compound	space group	functional	result
SnClF	Aem2	r2SCAN	change of the mean refractive index with pressure 112.56 10⁻³ per GPa; largest stress-optic coefficient 64.67 per TPa; largest acousto-optic figure of merit for longitudinal sound 272.9 10⁻¹⁵ s³/kg; largest Brillouin figure n⁷p²/ρv 1913.1 10⁻⁹ m² s/kg
RbTl2BO3	P2_13	r²SCAN+rVV10	change of the mean refractive index with pressure 32.61 10⁻³ per GPa; largest stress-optic coefficient 36.19 per TPa; largest acousto-optic figure of merit for longitudinal sound 58.6 10⁻¹⁵ s³/kg; largest Brillouin figure n⁷p²/ρv 758.2 10⁻⁹ m² s/kg
elpasolite Cs2LiLaCl6	Fm-3m	r²SCAN+rVV10	change of the mean refractive index with pressure 22.37 10⁻³ per GPa; largest stress-optic coefficient 2.16 per TPa; largest acousto-optic figure of merit for longitudinal sound 9.43 10⁻¹⁵ s³/kg; largest Brillouin figure n⁷p²/ρv 188 10⁻⁹ m² s/kg
RaBaNH	R-3m	r²SCAN+rVV10	change of the mean refractive index with pressure 32.25 10⁻³ per GPa; largest stress-optic coefficient 73.6 per TPa; largest acousto-optic figure of merit for longitudinal sound 96.4 10⁻¹⁵ s³/kg; largest Brillouin figure n⁷p²/ρv 3604.1 10⁻⁹ m² s/kg
LaZrO2N	Pnma	r²SCAN+rVV10	change of the mean refractive index with pressure 0.77 10⁻³ per GPa; largest stress-optic coefficient 3.8 per TPa; largest acousto-optic figure of merit for longitudinal sound 0.47 10⁻¹⁵ s³/kg; largest Brillouin figure n⁷p²/ρv 75.4 10⁻⁹ m² s/kg
Si2O3F2	Cc	r²SCAN+rVV10	change of the mean refractive index with pressure 22.27 10⁻³ per GPa; largest stress-optic coefficient 7.4 per TPa; largest acousto-optic figure of merit for longitudinal sound 10.96 10⁻¹⁵ s³/kg; largest Brillouin figure n⁷p²/ρv 130.8 10⁻⁹ m² s/kg
RbCuS	Cmcm	r²SCAN+rVV10	change of the mean refractive index with pressure 38.70 10⁻³ per GPa; largest stress-optic coefficient 41.5 per TPa; largest acousto-optic figure of merit for longitudinal sound 61.94 10⁻¹⁵ s³/kg; largest Brillouin figure n⁷p²/ρv 740.9 10⁻⁹ m² s/kg
orthorhombic perovskite CsCaI3	-	r²SCAN+rVV10	change of the mean refractive index with pressure 34.75 10⁻³ per GPa; largest stress-optic coefficient 11.7 per TPa; largest acousto-optic figure of merit for longitudinal sound 38.03 10⁻¹⁵ s³/kg; largest Brillouin figure n⁷p²/ρv 348.2 10⁻⁹ m² s/kg
chalcopyrite LiAlTe2	-	r2SCAN	change of the mean refractive index with pressure 14.65 10⁻³ per GPa; largest stress-optic coefficient 39.2 per TPa; largest acousto-optic figure of merit for longitudinal sound 11.06 10⁻¹⁵ s³/kg
BaAuTeF	Cmme	r²SCAN+rVV10	change of the mean refractive index with pressure 20.47 10⁻³ per GPa; largest stress-optic coefficient 45.9 per TPa; largest acousto-optic figure of merit for longitudinal sound 129.75 10⁻¹⁵ s³/kg; largest Brillouin figure n⁷p²/ρv 1192 10⁻⁹ m² s/kg
cubic RbMgF3	-	r²SCAN+rVV10	change of the mean refractive index with pressure 2.71 10⁻³ per GPa; largest stress-optic coefficient 0.78 per TPa; largest acousto-optic figure of merit for longitudinal sound 0.28 10⁻¹⁵ s³/kg; largest Brillouin figure n⁷p²/ρv 14.0 10⁻⁹ m² s/kg
Cs2NaAlAs2	Ibam	r²SCAN+rVV10	change of the mean refractive index with pressure 16.27 10⁻³ per GPa; largest stress-optic coefficient 20.69 per TPa; largest acousto-optic figure of merit for longitudinal sound 27 10⁻¹⁵ s³/kg; largest Brillouin figure n⁷p²/ρv 436.5 10⁻⁹ m² s/kg
LiGaS2	I-42d	r²SCAN+rVV10	change of the mean refractive index with pressure 6.17 10⁻³ per GPa; largest stress-optic coefficient 22.43 per TPa; largest acousto-optic figure of merit for longitudinal sound 3.00 10⁻¹⁵ s³/kg; largest Brillouin figure n⁷p²/ρv 153 10⁻⁹ m² s/kg
RbBiS2	R-3m	r²SCAN+rVV10	change of the mean refractive index with pressure 6.72 10⁻³ per GPa; largest stress-optic coefficient 46.3 per TPa; largest acousto-optic figure of merit for longitudinal sound 14.63 10⁻¹⁵ s³/kg; largest Brillouin figure n⁷p²/ρv 468.8 10⁻⁹ m² s/kg
tetragonal Na2ZnSnS4	-	r2SCAN	change of the mean refractive index with pressure 19.28 10⁻³ per GPa; largest stress-optic coefficient 83.54 per TPa; largest acousto-optic figure of merit for longitudinal sound 20 10⁻¹⁵ s³/kg
Tl2MgSi3Se8	C2/c	r²SCAN+rVV10	change of the mean refractive index with pressure 87.89 10⁻³ per GPa; largest stress-optic coefficient 68.44 per TPa; largest acousto-optic figure of merit for longitudinal sound 519.95 10⁻¹⁵ s³/kg; largest Brillouin figure n⁷p²/ρv 2628 10⁻⁹ m² s/kg